Simulation summary

Crystal & Symmetry & Case & Functional & Remark & Result \\
\hline
isolated neutral La–Bi atom pair & - & energetically most favorable electronic state identified & scalar-relativistic r2SCAN & - & relative energy E$_{rel}$ of the second-lowest vs. the lowest electronic configuration found at 0.9 Å 0.12 eV; relative energy E$_{rel}$ of the second-lowest vs. the lowest electronic configuration found at 1 Å 0.69 eV; relative energy E$_{rel}$ of the second-lowest vs. the lowest electronic configuration found at 1.2 Å 0.02 eV; relative energy E$_{rel}$ of the second-lowest vs. the lowest electronic configuration found at 1.3 Å 0.37 eV; relative energy E$_{rel}$ of the second-lowest vs. the lowest electronic configuration found at 1.4 Å 0.38 eV; relative energy E$_{rel}$ of the second-lowest vs. the lowest electronic configuration found at 1.5 Å 0.15 eV \\
amorphous In-Ga-Zn oxide (In:Ga:Zn = 1:2:1) & - & Ga atom (with a share of the trapped electrons; neighbours O at 1.90, 1.90 and 1.95 Å; nearest metal In at 2.60 Å; 2.38 Å from the defect) at interstitial H (charge -1; as a hydroxyl; nearest metals Ga at 2.4 Å, In at 2.5 Å, Ga at 2.8 Å, Ga at 2.9 Å and In at 3.0 Å) & LAK ΔSCF on r2SCAN geometries & not checked against measurements; a learned potential made the glass; it may ionize in a larger cell; metals trap two of the electrons, and in HSE06 such forms are almost never as stable as charge +1; includes a lasting rearrangement of the glass; without the cell's charged background, about 0.2 eV higher per unit of positive charge & Ga 2p XPS binding energy shift vs. the mean over Ga atoms in the defect-free film -0.99 eV \\
InGaZnO$_4$ & P2/m & N atom occupying an O lattice site, ordered Ga/Zn rows, defect charge -1, site: O, nearest neighbors: 2 × Ga at 1.90 Å, 2 × Zn at 1.99–2.34 Å & r²SCAN & - & mean Bader charge on 2 Ga atoms at 1.9 Å from the defect centre 1.83 e; Bader charge of one Zn atom 1.9 Å from the defect center 1.26 e; Bader charge of one Zn atom 2.1 Å from the defect center 1.31 e; mean Bader charge on 2 O atoms at 2.8 Å from the defect centre -1.32 e; Bader charge of one O atom 2.9 Å from the defect center -1.31 e; mean Bader charge on 2 O atoms at 3.0 Å from the defect centre -1.31 e \\
Si dangling bond (two Si and one O back bonds) near the interface of ZrO$_2$ on Si(001) with a SiO$_2$ interlayer & - & 0.5 Å deep in Si, interface 4, bottom Si(001)/SiO$_2$ interface & HSE06 & one site in one model; this method failed its lab check & defect level for the vertical transition from charge -1 to 0, measured from the silicon valence band edge 0.54 eV; reorganisation energy released in charge state 0 after vertical charge transition from -1 0.56 eV; ΔQ (0/-1) 3.1 amu^½ Å \\
Ru(EtCp)2 adsorbed on bare Rh(111) & - & coverage 1.01 per nm², intact & vdW-DF2 & the same calculation in r2SCAN+rVV10 missed its lab check; partly dissociated, with a bond stretched by over 18% & adsorption energy (negative if bound) -0.89 eV \\
fluorinated β-Ga2O3(010), with 2.9 terminal F and 8.7 bridging F per nm² & - & surface O atom (bonded to 4 Ga; 2.9 Å below the surface's top heavy atom; one of 4 alike) & r2SCAN ΔSCF on r2SCAN+rVV10 geometries & its lab check passed, but had no case like this; the surface is metastable, as it has a lower form & O 1s XPS binding energy on the vacuum scale with single-line experimental calibration 538.16 eV; oxygen 1s core-electron binding energy shift (ΔCEBE) from the same level in the substrate 0.29 eV; initial-state component of the O 1s binding energy shift with respect to the substrate line 0.41 eV; final-state contribution to the O 1s core-level shift relative to the substrate peak -0.12 eV \\
surface step CH$_3$CC* + O* → CH$_2$CC* + OH* on the (0001) face of ruthenium & - & - & optB88-vdW//rev-vdW-DF2 & not checked against measurements & reaction energy at infinite separation of the adsorbed species 0.90 eV \\
gaseous CF2I2⁻ & - & doublet, anion of: difluorodiiodomethane & ωB97X-D3(BJ) & - & C–F interatomic distance (central atom to ligand) 1.338 angstrom; shortest center-to-ligand C-I distance 2.462 angstrom; longest center-to-ligand C–I distance 2.479 angstrom; F–C–F valence angle 105 °; F–C–I angle 106 °; I–C–I valence angle 126 ° \\
bare Co(0001) surface & - & ethanol adsorbed, 0.84 nm² supercell & RPBE//r2SCAN+rVV10 & not checked against measurements & energy change on adsorption of the intact molecule (negative if bound) 0.08 eV \\
rock-salt MgO with 5 Be for Mg in 16 formula units & - & one quasi-random cell, stress-free, space group P1 & r2SCAN+rVV10 & not checked against measurements & O character of the VBM 0.96; fraction of O character at the bottom of the conduction band 0.52; fraction of Mg character at the bottom of the conduction band 0.33; fraction of Be character at the bottom of the conduction band 0.16 \\
Y$_2$CdGe$_2$ & P4/mbm & r2SCAN-relaxed structure & r²SCAN & - & ⟨v$_F$⟩ 5.39 ×10⁵ m/s \\
amorphous In-Ga-Zn oxide (In:Ga:Zn = 1:3:2) & - & O atom (bonded to 1 In, 1 Ga and 2 Zn; 2.60 Å from the defect) at an O vacancy holding two H (charge +2; as one H on metal and a hydroxyl; the missing O was bonded to 1 Ga and 3 Zn; nearest metals Ga at 1.7 Å, Zn at 2.1 Å, Zn at 2.2 Å, Zn at 2.7 Å and Ga at 3.0 Å) & r²SCAN & such values missed their lab check; a learned potential made the glass; includes a lasting rearrangement of the glass & oxygen-17 quadrupolar coupling C_Q -3.71 MHz; quadrupole asymmetry parameter η 0.86 \\